Simulation summary

[DFT-HSE06] gallium mononitride, Sc-vacancy pair (Sc_Ga–Vac_Ga), in its lowest form at each charge (remark: not checked against measurements): ΔEf (q = -2, EF = E_VBM) at a hydrostatic volume change ΔV/V0 = -1.5% = 160 meV, ΔEf (q = -2, EF = E_VBM) at a hydrostatic volume change ΔV/V0 = +1.5% = -175 meV, formation energy at -2% (001) biaxial strain relative to the unstrained crystal, charge state -2, Fermi level at the valence band maximum = 276 meV, formation energy at +2% (001) biaxial strain relative to the unstrained crystal, charge state -2, Fermi level at the valence band maximum = -736 meV, E_form(ε = -1%) − E_form(ε = 0), uniaxial σ ∥ [100], q = -2, EF = EV, lowest-energy orientation = -29 meV, E_form(ε = +1%) − E_form(ε = 0), uniaxial σ ∥ [100], q = -2, EF = EV, lowest-energy orientation = -158 meV
[harmonic transition-state theory on RPBE//rev-vdW-DF2] Co(CH₂CHCH₂)(CO)₃* → Co(CH₂CHCH)(CO)₃* + H* on Co/Si-terminated CoSi(100) with 2.6 preadsorbed CH₂CHCH₂ per nm², 1.56 nm² cell (remark: any barrier to entering the layer is left out; may be too fast, as any rise to the separated fragments isn't counted): log10(sr) at 300 °C, with sr the reactive sticking coefficient without blocking by the layer = -19.3
[ωB97M-V/SMD//B3LYP-D4] aqueous oxidation of the Si-H bond of Si(OH)3-H by peracetic acid with HF, 3 further explicit waters, etchant at 1 mol/L, its parts already together, multistep oxidation (remark: this method missed its lab check): electronic part (gas phase) of the Gibbs activation barrier at 25 °C = 10.1 kJ/mol, continuum solvation contribution to ΔG‡ at 25 °C = 30.0 kJ/mol, ZPE contribution to ΔG‡ at 25 °C = 7.4 kJ/mol, finite-temperature enthalpy correction to the Gibbs free energy barrier (without ZPVE) at 25 °C = -4.1 kJ/mol, entropy correction (-TΔS) to the Gibbs activation energy at 25 °C = 59.8 kJ/mol
[DFT-r2SCAN] an N vacancy with added 2 F near the interface of Al2O3 on Al0.25Ga0.75N(0001), 1.5 Å into the Al0.25Ga0.75N from interface 1, the Ga face, (0001), of Al0.25Ga0.75N against Al2O3 (remark: one site in one model; not checked against measurements): E_bind(2 F) referenced to free atoms, positive for binding, q = -1 for both initial and final states = 10.36 eV
[r²SCAN+rVV10] an O vacancy near the interface of HfO2/SiO2 on Si(110), 0.4 Å into the amorphous SiO2 from interface 3, the second interface of SiO2 with HfO2, total charge 0, reaction: Si-Si + H2 → Si-H + H-Si (remark: one path at one site in one model; not checked against measurements): TS energy referenced to the separated reactants, neutral site and gas-phase H₂ = 2.36 eV, final-state energy, EFS, with the bare neutral site and H₂ in the gas phase as the energy zero = -0.04 eV
[harmonic transition-state theory on r²SCAN+rVV10//rev-vdW-DF2] reaction HCOOH* → HCO* + OH* on Ru(10-15) precovered with 1.2 dmpd per nm², 1.69 nm² cell, dmpd: 2,4-dimethylpentadienyl (remark: the same calculation in rev-vdW-DF2 missed its lab check on clean surfaces' barriers; any barrier to entering the layer is left out): log10(sr) at 300 °C, with sr the reactive sticking coefficient without blocking by the layer = 0.0
[r²SCAN with semicore states] amorphous Ga-Zn oxide (Ga:Zn = 1:2), Zn atom (bonded to 4 O at 1.92 to 2.03 Å), defect-free, quenched sample 6 (remark: such values missed their lab check; a learned potential made the glass): nuclear quadrupole coupling constant C_Q of ⁶⁷Zn = 17.7 MHz
[ωB97X-D3(BJ)] transition state of the gas-phase reaction Hf(CH3CH(CH3)O)4 + SiH3NHSiH3 → Hf(CH3CH(CH3)O)3(N(SiH3)2) + CH3CH(CH3)OH, singlet path; second reactant: a molecular model of an imide bridge; surface modeled: silicon nitride: magnitude of ν_imag = 910 cm⁻¹, overall charge on the first reactant's atoms by Hirshfeld (stockholder) partitioning = 0.17 e
[rev-vdW-DF2] stack of MoSe2, WSe2 and WSe2 (bottom to top) in AbA BcB CbC stacking, sites lettered from the bottom, anions in capitals, strained to a common lattice (remark: not checked against measurements; sensitive to the choice of valence shells): layer-layer binding energy per vdW interface = 22.71 meV/Å²
[LAK on r²SCAN geometries] amorphous oxide with a metal composition of In:Ga:Zn = 4:1:1, In atom (bonded to 6 O; 3.54 Å from the defect) at an O vacancy holding one H (charge +1; as H on metal; the missing O was bonded to 2 In and 1 Ga; nearest metals Ga at 1.7 Å, In at 2.4 Å, In at 2.6 Å, In at 3.3 Å and In at 3.6 Å) (remark: such values missed their lab check, which had only other elements; a learned potential made the glass): indium-115 quadrupolar coupling C_Q = 87 MHz
[ωB97X-D3(BJ)] gaseous MgCp(CF3), name: (cyclopentadienyl)(trifluoromethyl)magnesium: length of the shortest bond between central Mg and ligand C = 2.135 Å, longest center-to-ligand Mg–C distance = 2.293 Å, carbon–magnesium–cyclopentadienyl angle = 180 deg
[PBE0-D3(BJ)/SMD//B3LYP-D4] the aqueous cleavage of the Zr-O bond of Zr(OH)3-OZr(OH)3 (a cluster model of ZrO2) by F⁻, no further explicit waters, etchant at 1 mol/L, a path on which the metal first binds the new group (remark: this method missed its lab check; the metal has fewer neighbors than in many solids, so may react far more easily than its film; the metal may hold too few waters; with so few waters the barrier may be far off; ωB97M-V's barriers on metals are below measured ones; forms with a further bridge, which can be much lower, were left out): effective activation Gibbs energy at 25 °C (maximum rise above the lowest preceding minimum, reactants included) = 85.8 kJ/mol, log₁₀(k_TST/s⁻¹) per bond (25 °C, [etchant] = 1 M) = -2.2
[DFT-PBEsol] β-Si₃N₄(0001) surface terminated with 6.0 NH₂ and 6.0 NH per nm², band of the bend of NH bonded to two Si (one mode per cell) at the reacting site after the step N-H* + N-HfCl3* → (N)2HfCl2* + HCl (earlier: HfCl4 binds at N-H and loses Cl as HCl), 1.5 nm² cell (remark: such values missed their lab check in r2SCAN+rVV10; another conformer than in r2SCAN+rVV10; the product may have lower forms): harm. freq. = 1151 cm⁻¹
[DFT-HSE06] gallium monoarsenide, Os-on-Ga substitution, net spin 1 μB at charge 0 and 2 μB at charge -1 (remark: the spin is unsure; such energies were too low in their lab check): vertical electron photoionization energy of the defect in charge state -1 = 0.28 eV, classical (Franck-Condon) emission energy for radiative hole capture at charge -1 = 1.07 eV
[HSE06 (partly with r²SCAN force constants) + T-matrix and Boltzmann transport] cubic BAs (F-43m), Mo on B's site, neutral, 1 unpaired electron, 1e20 defects/cm³ (remark: the same calculation in r2SCAN missed its lab check; leaves out scattering by the defect's spin or reorientation; rough, as its electronic state depends on the k-points): κL (300 K, defect mass perturbation only) = 185 W/m-K, lattice thermal conductivity at 300 K with defect scattering from force-constant changes only = 149 W/m-K
[DFT-r2SCAN] amorphous GaZnO_x (Ga/Zn = 1/1), O atom (bonded to 1 Ga and 2 Zn; 2.60 Å from the defect) at interstitial H (charge -1; as H on metal; nearest metals Zn at 1.7 Å, Ga at 1.8 Å, Zn at 2.6 Å, Ga at 2.7 Å and Zn at 2.7 Å) (remark: not checked against measurements; a learned potential made the glass; usually not the lowest form at this charge; without the cell's charged background, about 0.2 eV higher per unit of positive charge; with the core hole its sign may differ): O 1s binding energy shift in the initial-state approximation, relative to the O mean in the pristine film = -0.68 eV, change in the atom's initial-state O 1s binding energy on introducing the defect = -0.33 eV
[r²SCAN+rVV10] a 5-atom Sb cluster on Rh(111), lowest form found, unreacted with the surface (remark: this method missed its lab check; the program warned about an electronic state; the slab's magnetism may be an artefact): Eb/n relative to isolated adatoms (positive = attractive) = -0.06 eV, detachment energy of one atom to an isolated adatom = -0.13 eV, mean adsorption energy per atom relative to free atoms (positive = exothermic) = 4.71 eV, dissociation energy into adsorbed 3-atom and 2-atom clusters = -0.25 eV
[rev-vdW-DF2] a bilayer of PtSSe (S-Pt-Se from the bottom) on GaS sliding from AbbA BcA to AbbA CaB stacking, sites lettered from the bottom, anions in capitals, strained to a common lattice (remark: not checked against measurements): lattice constant a = 3.614 Å, change in the potential step ΔV = V(vacuum above) − V(vacuum below) = 128.3 mV, switchable P_2D (half the absolute change in vertical dipole per area) = 0.568 pC/m
[PBE0-D3(BJ)//ωB97X-D3(BJ)] reactant adduct in the vapor-phase protolysis step TaBr₄F + HF → TaBr₃F₂ + HBr, singlet (remark: not checked against measurements): enthalpy relative to the separated reactants at 298 K = -22.9 kJ/mol
[DFT (LDA)] polar orthorhombic (Pca21) ZrO₂ with Nd on 6.25% of the cation sites and compensating vacancies on 1.56% of the O sites, (001) film at +2% biaxial strain, one quasi-random Zr30Nd2O63 cell, uniform polarization reversal with oxygen crossing the cation planes, through Pbcm (remark: the same calculation in r2SCAN+rVV10 missed its lab check; real films switch at far lower fields): forward intrinsic coercive field (maximum-slope estimate from the switching path) = 14.1 MV/cm, intrinsic coercive field for backward switching, from the steepest slope of the energy path = 13.6 MV/cm
[PBEsol on HSE06 geometries] zircon-type ZrSiO₄, F-on-O substitution, charge 0, spin 1/2, about Cs symmetry, nucleus: Zr with 7 O at 2.06 to 2.28 Å and 1 F at 2.28 Å, 3.91 Å from the atom with the most spin (remark: hardly checked against measurements for such a metal; this charge is never the stable one; much of the isotropic part may be the PAW potential's error; the isotropic part is numerically unsure by about 3 MHz; the orbital term is left out, and may be large; the isotropic part lacks core polarization): isotropic hyperfine parameter a for zirconium-91 = 7.77 MHz
[PBEsol on HSE06 geometries] monoclinic gallium sesquioxide, Fe-S pair (Fe_Ga–S_O), charge 0, spin 5/2, on the O site with 3 Ga at a mean 1.91 Å and the Ga site with 6 O at a mean 2.00 Å, about C1 symmetry, nucleus: Fe with 5 O at 1.94 to 2.15 Å and 1 S at 2.31 Å, part of the defect and with the most spin: site spin magnetisation (Voronoi-cell integration) = 3.980 electrons
[LAK + Landauer transport] CsCl-type NiAl(110) / N-terminated rock-salt TaN(111) (7 atomic planes) / CsCl-type NiAl(110) junction, listed from the bottom up, matched at 8:11:8 surface cells, strained by up to 2.4%, each crystal's close-packed rows turned from the last one's by 8° then 8° (remark: the same calculation in r2SCAN missed its lab check on sharp joins of pure metals; an idealized interface; a layer is distorted or partly rebuilt): AR = 6.87 fΩ m²
[DFT-HSE06] Mg1 Se8 Zn7 (F4̄3m, #216), Ge-on-Mg substitution, an ordered alloy (remark: the host's gap may be too narrow): (+2/+1) charge transition level above the VBM = 1.25 eV, (+2/+1) charge transition level below the CBM = 1.25 eV, (+1/0) charge transition level above the VBM = 1.52 eV, (+1/0) charge transition level below the CBM = 0.98 eV
[RPBE//rev-vdW-DF2] reaction AlH(Cp)* → Al(Cp)* + H* on Al-terminated Ni2Al3(10-11) (remark: this method puts whole depositions too far uphill): reaction energy with each species adsorbed separately = -0.59 eV
[DFT-HSE06] α-aluminum(III) oxide, Ca-Si pair (Ca_Al–Si_Al), charge +1, spin 1/2, about C1 symmetry, nucleus: O with 4 Al at 1.84 to 1.98 Å, 2.8 Å from the atom with the most spin: p contribution to the site's PAW-sphere spin magnetisation = 0.020 electrons
[r²SCAN+rVV10] (101)-oriented alpha-cristobalite SiO₂ with a silanol number of 4.9 OH/nm2 (all single silanols), reaction Zn-O-H* + AlMe3 → Zn-O-AlMe2* + CH4 (next cycle's ligand exchange; following O-H* + ZnMe2 → O-ZnMe* + CH4 and then O-ZnMe* + H2O → O-Zn(OH)* + CH4; the grafted Zn is bonded to one O and one OH of the surface), 1.63 nm² cell (remark: not checked against measurements): adsorption energy E_ads of the reactant (negative = exothermic) = -1.89 eV, E(separated products) − E(separated reactants) = -2.16 eV, ΔE (separated reactants → adsorbed products, before desorption) = -2.07 eV
[DD-RSH-CAM] silicon carbodiimide nitride (Aea2, #41), Be-on-Si substitution: nearest-neighbour distance dNN of Be (neighbour: N), charge 0 = 1.66 Å, beryllium displacement from the lattice site in the 0 charge state = 0.16 Å, nearest-neighbour distance dNN of Be (neighbour: N), charge -1 = 1.69 Å, beryllium displacement from the lattice site in the -1 charge state = 0.18 Å, nearest-neighbour distance dNN of Be (neighbour: N), charge -2 = 1.71 Å, beryllium displacement from the lattice site in the -2 charge state = 0.02 Å
[RPBE//r²SCAN+rVV10] clean Sc₂O₃(111) slab with the bixbyite structure, reaction Sc(hfac)3* + 3 H* (on O) → Sc vacancy holding 3 H + Sc(hfac)3(g) at a top Sc atom (originally bonded to 5 O), 1.67 nm² cell (remark: not checked against measurements; a state may be metastable; crowded by its periodic images; the last uptake includes an O atom's return to its site): E_des of the etch product = 0.22 eV
[CCSD(T)//ωB97X-D3(BJ)] gas-phase conversion of IrCl₃ to Ir(HCOO)Cl₂ via protonolysis by HCOOH with release of HCl (remark: the same calculation in ωB97M-V missed its lab check on transition metals' reaction enthalpies; a large T1 diagnostic; strong spin-orbit coupling is left out): reaction enthalpy ΔHr (298 K) = -25.8 kJ/mol
[PBEsol on r²SCAN geometries] IrAl (Pm-3m), Li migration by the vacancy mechanism, on Ir's site, paired with a vacancy of Ir (remark: not checked against measurements; may not be converged with the cell's size): binding energy of the solute–vacancy pair (positive values mean binding) = -0.11 eV
[transition-state theory with Eckart tunneling on ωB97M-V//ωB97X-D3(BJ)] bimolecular gas-phase insertion step SiHCl + SiHCl₃ → SiHCl₂SiHCl₂ (remark: this method missed its lab check on rates; may be far slower at low pressure): log10 rate constant (cm3 molecule-1 s-1, 100 °C, high-P limit) = -16.4, log10 rate constant (cm3 molecule-1 s-1, 200 °C, high-P limit) = -16.0, log10 rate constant (cm3 molecule-1 s-1, 300 °C, high-P limit) = -15.7, log10 rate constant (cm3 molecule-1 s-1, 400 °C, high-P limit) = -15.4